Calculated properties

Within r2SCAN meta-GGA, ScIn₂AlO₆ (scandium indium aluminum oxide) (R3, no. 146) is found to have a volume per atom of 11.3 A^3/atom.
L12 Rh₃Hf was studied in LAK, where its ΔHf equals -0.76 eV per atom.
Cd₂SSe (P-4m2, no. 115) was studied in HSE06@PBE, where its calculated minimum direct energy gap equals 1.500 eV.
WMoPtSi₃ (tungsten molybdenum platinum silicide) (Amm2, no. 38) was studied in DFT (PBEsol), where its average DOS within approximately ±0.2 eV of the Fermi level equals 0.693 states/eV per atom.